{"compound": "otherwise H-covered 4H-SiC(000-1)", "system": "reaction H(g) + Cl* → HCl(g) (abstraction by a radical) at a surface C atom, a neighbouring C bears H, 0.98 nm² cell", "method": "ωB97M-V//r2SCAN+rVV10", "remark": "r2SCAN+rVV10 missed its lab check on barriers", "activation energy with respect to the adsorbed reactant [eV]": 0.19, "E_TS relative to separated reactants [eV]": 0.24, "ΔE‡_rev (adsorbed products) [eV]": 1.17, "E_a,overall incl. desorption (largest energy increase from any state to a later one) [eV]": 0.24}
{"compound": "Hf0.5Zr0.5O2:Al (Pca2₁, 6.25% cation-site substitution, 1.56% of O sites vacant for charge balance)", "system": "ε = -3% (biaxial), (001) film, Hf15Zr15Al2O63 SQS supercell, uniform P reversal, oxygen moving across the cation planes via a Pbcm structure", "method": "r²SCAN", "remark": "not checked against measurements", "switching barrier E_b [meV per formula unit]": 111.9, "end-point energy difference of the switching path (final minus initial) at fixed dopant arrangement [meV per formula unit]": 14.9, "switched charge density along c divided by two (P_s) [μC cm⁻²]": 70.8}
{"compound": "gallium-doped tetragonal Hf0.5Zr0.5O2 (space group P42/nmc) with Ga on 6.25% of its cation sites and compensating vacancies on 1.56% of its O sites", "system": "ε_xx = ε_yy = -3% referred to the polar phase's (111) plane, this phase's own lowest-energy orientation, one SQS realization, Hf15Zr15Ga2O63", "method": "PBEsol", "remark": "not checked against measurements; the tetragonal cell is distorted, and is tetragonal only on average", "min(a_pc, b_pc, c_pc) [Å]": 5.076, "pseudocubic lattice parameter b_pc, with a_pc ≤ b_pc ≤ c_pc [Å]": 5.086, "longest edge of the pseudocubic cell [Å]": 5.255}
{"compound": "a-Al2O3 (7.2 OH/nm²)", "system": "reaction O-H* + MoO2Cl2 → O-MoO2Cl* + HCl at a full inhibitor layer of methanesulfonic acid (bound by MeSO3H + OH* → CH3SO3* + H2O; 3.6 per nm²), 10 Pa gas pressure, 1.11 nm² cell", "method": "transition-state theory on ωB97M-V//r2SCAN+rVV10", "remark": "not checked against measurements; one patch of a glass that a learned potential made; the slab has a lower form; with estimated vibrations", "log10 of the net rate per site in s⁻¹ at 250 °C, ignoring competing reactions": -11.3, "log10 of the net rate per site in s⁻¹ at 400 °C, ignoring competing reactions": -8.9, "log10 of the net rate per site in s⁻¹ at 550 °C, ignoring competing reactions": -7.3}
{"compound": "electron-impact fragmentation of SiH2(OH)2 gas into the cation SiH(OH)2⁺ and the atomic anion H⁻", "method": "PBE0-D3(BJ)//ωB97X-D3(BJ)", "remark": "not checked against measurements", "thermodynamic threshold energy at 0 K [eV]": 10.17}
{"compound": "bilayer of PtSSe (S-Pt-Se from the bottom) on H-MoTe2 in AbA BaC stacking", "system": "sites labeled bottom to top, uppercase for anions and lowercase for cations, strained to the same lattice parameter", "method": "rev-vdW-DF2", "remark": "not checked against measurements", "Δφ (electrostatic potential in vacuum, above minus below) [mV]": 331.2, "interlayer shear frequency ω_S in the rigid-layer model [cm^-1]": 15.8, "rigid-layer compressional mode frequency [cm^-1]": 28.3}
{"compound": "Ruddlesden-Popper Sr4Ti3O10 with 4 Ca for Sr in 2 formula units", "system": "lowest arrangement found, stress-free, space group Aea2, the ideal Ruddlesden-Popper cell's axes a ≤ b, single domain at 0 K and fixed strain", "method": "PBEsol", "remark": "the same calculation in r2SCAN+rVV10 missed its lab check; the Ruddlesden-Popper cell can't hold tilts that may lower it; the cell is polar, so this may be a frozen ferroelectric's response", "smallest principal value of the zero-frequency dielectric tensor": 38.7, "middle eigenvalue of ε_static": 115, "largest principal zero-frequency dielectric constant": 140}
{"compound": "amorphous InGaZnO4", "system": "O atom (bonded to 1 In, 1 Ga and 2 Zn; 3.61 Å from the defect) at an O vacancy (charge 0; the missing O was bonded to 1 In and 3 Zn; nearest metals In at 1.6 Å, Zn at 1.8 Å, Zn at 2.2 Å, Zn at 2.6 Å and In at 3.2 Å)", "method": "r²SCAN", "remark": "not checked against measurements; a learned potential made the glass; with the core hole its sign may differ", "initial-state O 1s binding energy relative to the average for oxygen in the defect-free film [eV]": 0.09, "initial-state O 1s core-level shift (CLS) from the same atom's binding energy in the pristine structure [eV]": -0.03}
{"compound": "superlattice of alternating (111) layers of perovskite SrTiO3 and CaTiO3", "system": "3/1 cation-plane stacking, zero stress, P1 symmetry, pseudocubic a ≤ b ≤ c", "method": "LDA", "remark": "the same calculation in PBEsol on the r2SCAN+rVV10 structure missed its lab check; its symmetry isn't settled", "ion-clamped dielectric constant in the a direction": 6.31, "ε^∞_bb": 6.20, "optical permittivity ε_∞ along c": 6.30}
{"compound": "surface reaction NH2(a) → NH(a) + H(a) on Ru(0001) at a pre-existing NH coverage of 5.9 nm⁻²", "system": "lateral cell area: 1.02 nm²", "method": "r2SCAN+rVV10//rev-vdW-DF2", "remark": "not checked against measurements; the layer rearranges into a lower form than its reference", "reaction energy with each species adsorbed separately [eV]": -0.24}
{"compound": "gaseous RhCp(PH3)", "system": "name: (cyclopentadienyl)(phosphine)rhodium", "method": "binary-encounter-Bethe (BEB) theory on Hartree-Fock orbitals with an ωB97M-V threshold", "remark": "not checked against measurements; Hartree-Fock's electronic state may differ from DFT's; a ground state's spin is unsure", "total electron-impact ionization cross section at 50 eV [Å²]": 20.6, "total electron-impact ionization cross section at 70 eV [Å²]": 21.5, "total electron-impact ionization cross section at 100 eV [Å²]": 20.8, "total electron-impact ionization cross section at 200 eV [Å²]": 16.5, "total electron-impact ionization cross section at 500 eV [Å²]": 9.68, "total electron-impact ionization cross section at 1000 eV [Å²]": 5.87}
{"compound": "extra Cl atom on the surface of free-standing pentagonal monolayer PdS2", "method": "HSE06", "remark": "such sites, shapes and spins missed their lab check", "M_tot (spin only, q = +1) [μ_B]": 0.0, "nearest-neighbour Cl–S distance in charge state +1 [Å]": 2.04, "elevation of the chlorine atom above the sheet's outer plane of atoms with charge +1 [Å]": 1.85, "Cl Bader charge, charge state +1 [e]": -0.18, "M_tot (spin only, q = 0) [μ_B]": 1, "nearest-neighbour Cl–Pd distance in charge state 0 [Å]": 2.44}